First-principles data

Compound & Space group & Case & Theory & Remark & Surface energy [J/m²] \\
\hline
(110)-oriented Pb$_{5}$S$_{4}$Se surface & I4/m & 13.3 Å film & PET-MAD-S 1.6 (machine-learned potential) & - & 0.30 \\
(010)-oriented RbSr$_{2}$TaO$_{5}$ surface & Immm & 12.5 Å film & HSE06 & - & 0.99 \\
(100)-oriented LaNi$_{4}$Zn$_{2}$ surface & I4/mmm & 9.3 Å film & HSE03 & doubtful: it includes the strain energy of another functional's geometry & 1.43 \\
(0001)-oriented Mg$_{4}$In$_{3}$ surface & P6$_{3}$/m & 13.2 Å film & r2SCAN & - & 0.43 \\
(11$\bar{2}$0)-oriented CoNiCu$_{2}$ surface & P3m1 & 5.0 Å film & r2SCAN & - & 2.17 \\
(11$\bar{2}$0)-oriented MgYPt$_{4}$Al$_{2}$ surface & R$\bar{3}$m & 4.3 Å film & r2SCAN+D3(BJ)-ATM & doubtful: it includes the strain energy of another functional's geometry & 1.63 \\
(110)-oriented Y$_{5}$ScAl$_{4}$ surface & P4/mmm & 7.5 Å film & BEEF-vdW & doubtful: it includes the strain energy of another functional's geometry & 1.23 \\
(100)-oriented Ti$_{2}$RuCoSi$_{2}$ surface & Pmn2$_{1}$ & 7.6 Å film & HSE06 & doubtful: it includes the strain energy of another functional's geometry & 2.72 \\
TaNi4Ga & C2/m & (010) surface, 3.9 Å film & HSEsol & doubtful: it includes the strain energy of another functional's geometry & 2.74 \\
(100)-oriented SrScSb surface & P4/nmm & 9.0 Å film & WC & doubtful: it includes the strain energy of another functional's geometry & 0.97 \\
(11$\bar{2}$0)-oriented Y$_{3}$PS$_{2}$ surface & P$\bar{3}$m1 & 3.9 Å film & PBEsol & - & 1.29 \\
ZrCoNiSn & F-43m & (110) surface, 4.4 Å film & PBEsol & - & 1.59 \\